Simulation summary

formula & space group & theory & remark & kinetic barrier to dissociation of surface-bound H$_{2}$O with the r2SCAN meta-GGA [eV] & transition-state (TS) energy for H$_{2}$O splitting at the r2SCAN level [eV] \\
\hline
MnP-type WP (101) surface & Pnma, No. 62 & DFT (r2SCAN) & on (101), O next to W, H to P and W & 0.61 & -0.16 \\
tetragonal TiAlN$_{2}$ (001) surface & P4/mmm, No. 123 & DFT (r2SCAN) & on the AlN side of (001), O nearest to Al, H to N & 0.08 & -0.64 \\